A random alloy of Y1.5La0.5O3 in Ia-3 was studied in r2SCAN, where its average volume per atom equals 15.8 Å3/atom.